DFT results

formula & symmetry & system & method & remark & result \\
\hline
Si(100)-(2×1), with one Cl on each dimer atom & - & F atom (bonded to Si of the surface; 1.4 Å below the adsorbate-free surface's top heavy atom) of reacted SF4 (split into F2S (with no bond to the surface) and 2 × F (on Si)), coverage 0.85 per nm² & r2SCAN on r2SCAN+rVV10 geometries & other products may be lower & Bader effective charge of fluorine in the ground state -0.88 e; Bader charge on F in the core-hole state, including the charge of the hole -0.10 e; Bader electron gain ΔN of the adsorbate in response to core ionization (overestimates the transferred charge) 0.18 \\
sublimation Ga2(C3H7S)6(s) → Ga2(C3H7S)6(g) (C3H7S has SMILES CC(C)[S-]) & - & molecular crystal, space group P-1, 1 formula unit per primitive cell, hypothetical structure derived from the Al analogue, idealized ordered version of a disordered crystal & rev-vdW-DF2 & this method missed its lab check on differences between like compounds; probably too high, as the crystal has no thermal expansion or disorder & entropy change on sublimation at 298 K and 1 bar 287 J/(mol K) \\
Si–O bond-breaking reaction in aqueous H2PO4⁻ etching of strained SiO2, modeled at Si(OH)2-O in the ring cluster Si(OH)2O(SiH2O) & - & with 3 extra explicit water molecules and 1 M etchant, via an associative route & PBE0-D3(BJ)/SMD//B3LYP-D4 & this method missed its lab check & relative Gibbs energy of the pre-reactive complex (25 °C, separated reactants as zero) -7.2 kJ/mol; ΔG_TS1 relative to the sum of the isolated reactants (Si–O bond making, T = 25 °C) 2.8 kJ/mol; ΔG_IM relative to the sum of the isolated reactants (adduct intermediate, T = 25 °C) -18.4 kJ/mol; Gibbs free energy change ΔG on going from the separated reactants to the second TS (Si–O scission) at 25 °C -8.7 kJ/mol; Gibbs energy ΔG of the post-reactive complex relative to the reactants at infinite separation (25 °C) -99.8 kJ/mol \\
monoclinic HfO2 & - & Li in an interstitial position adjacent to a Ba atom occupying a Hf lattice site, charge 0, spin 1/2, about C1 symmetry, nucleus: O with 1 Li at 1.96 Å, 2 Hf at 2.00 to 2.09 Å, 1 O at 2.06 Å and 1 Ba at 2.51 Å, 2.06 Å from the atom with the most spin & r2SCAN on HSE06 geometries & this charge is never the stable one; in a test radical the isotropic part was over 25% off the all-electron value & isotropic hyperfine parameter a for ¹⁷O -83.2 MHz; ¹⁷O dipolar hyperfine coupling T (A∥ = a_iso + 2T) -60.7 MHz \\
hydroxylated α-Al2O3(0001) slab carrying 15.3 bridging OH groups per square nanometre & - & reaction O-H* + SiMe(NMe2)3 → O-SiMe(NMe2)2* + HNMe2 (first ligand exchange), lateral cell size 1.37 nm² & r2SCAN+rVV10 & not checked against measurements & energy change on reactant adsorption (adsorbed minus separated) -0.84 eV; ΔE_rxn (separated reactants → separated products) -0.71 eV; energy of reaction ΔE_r at the most favourable site studied (reactants and products both separated) -0.89 eV; E(adsorbed products before desorption) − E(separated reactants) -1.25 eV; energy cost of releasing the product molecule from the surface into the gas phase 0.53 eV \\
MgO & Fm-3m & Au atom occupying a Mg lattice site, M_tot = 2 μ_B at q = +1, M_tot = 1 μ_B at q = 0 & r2SCAN & the spin is unsure; the carrier changes its orbital on the way; from an extrapolated curve; such barriers missed their lab check, and real ones can be far lower & classical electron-capture energy barrier from the crossing of the configuration-coordinate curves, initial charge +1 1.41 eV \\
a parallel bilayer of CdCl2 on GaSe in AbbA AbC stacking & - & sites lettered from the bottom, anions in capitals, strained to a common lattice & r2SCAN+rVV10 & not checked against measurements & total energy with respect to AbbA BcA stacking 59.55 meV per unit cell; van der Waals gap (distance between facing atomic planes) 3.808 Å; potential step (top vacuum minus bottom vacuum) 12.7 mV \\
MoP & P-6m2 & Be diffusion via vacancies, substituting for P, as a complex with a vacant P site & r2SCAN & not checked against measurements & solute–vacancy binding enthalpy at 0 K (positive when the pair is bound) -0.08 eV \\